Computed values

Formula	System	Functional	Remark	Result
3C-SiC (F-43m) with Se on 3.12% of the Si sites (1.5×10²¹ cm⁻³)	periodic array of neutral dopants, at the undoped r2SCAN lattice, site symmetry -43m	DFT (r2SCAN)	the same calculation in HSE06 missed its lab check; another form is close in energy, and other methods may prefer it	change from spin-orbit coupling in the optical effective mass (undoped host with as many electrons in rigid bands) 0.0 %
a-SiO₂ capped with 2.1 trimethylsiloxy and 2.1 OH groups per nm²	C atom (in C3H6O; bonded to 3 H and C; one of 2 alike) of reacted acetone (turned into C4H9O (with CH3 from the slab, on Si)), surface coverage 0.69 nm⁻²	PBEsol ΔSCF on r2SCAN+rVV10 geometries	not checked against measurements; one small patch, and a learned potential made the glass; the surface is metastable, as it has a lower form; other products may be lower	core-level C 1s binding-energy shift (relative to C bonded to 3 H and C in gaseous acetone) -1.75 eV
formation of 2 NH₂* from N₂H₄* on Mo(321) at a precoverage of 1.2 C₆H₆ nm⁻²	in-plane cell area 1.67 nm²	harmonic transition-state theory on RPBE//rev-vdW-DF2	any barrier to entering the layer is left out; no saddle was found on the path	log10 of the reaction probability per collision from the gas (300 °C, if the layer doesn't block it) 0.0
amorphous In-Zn oxide (In:Zn = 1:3)	nearest metal to an H on metal at interstitial H (charge -1)	r2SCAN ΔSCF	not checked against measurements; a learned potential made the glass; without the cell's charged background, about 0.2 eV higher per unit of positive charge; some sites may ionize in a larger cell; some sites aren't minima in HSE06; some sites include a lasting rearrangement of the glass; most sites probably have a lower form	core-level Zn 2p binding-energy shift (relative to its element's mean in the defect-free film, mean over 26 sites where that is Zn) 0.09 eV; core-level Zn 2p binding-energy shift (relative to its element's mean in the defect-free film, lowest of 26 sites where that is Zn) -0.73 eV; core-level Zn 2p binding-energy shift (relative to its element's mean in the defect-free film, highest of 26 sites where that is Zn) 0.36 eV; core-level Zn 2p binding-energy shift (relative to its element's mean in the defect-free film, mean over the 20 sites where it's bonded to 3 O and 1 H) 0.17 eV; core-level Zn 2p binding-energy shift (relative to its element's mean in the defect-free film, mean over the 5 sites where it's bonded to 4 O and 1 H) -0.18 eV